amorphous-phase InGaZnO$_{4}$, Ga atom (bonded to 4 O; 3.63 Å from the defect) at an O vacancy (charge 0; the missing O was bonded to 1 Ga and 3 Zn; nearest metals Ga at 1.5 Å, Zn at 1.5 Å, Zn at 2.6 Å, Zn at 2.7 Å and Ga at 3.6 Å) by DFT (r2SCAN) (remark: such values missed their lab check; a learned potential made the glass) -> ⁷¹Ga quadrupolar coupling constant C_Q -23.7 MHz, η (EFG) 0.49